DFT results

tetragonal ZrTiCo$_2$P$_2$ (space group P$\bar{4}$m2, no. 115) was studied in DFT (PBEsol), where its bulk modulus equals 190 GPa.
Within DFT (r2SCAN), K3In3Bi2 (space group P-6m2) (on the lattice of K3Na3Bi2) is found to have a mean nearest-neighbor separation of 3.319 Å and an average distance from the In site to the atoms in its nearest-neighbour shell of 3.680 Å.